First-principles data

Calculations on the calcium sulfide (100)/magnesium oxide (100) interface with r²SCAN+rVV10 yield a work of interfacial separation of 0.42 J/m^2, a shortest interfacial contact distance of 2.63 angstrom and an interface dipole (ID) of 0.29 eV.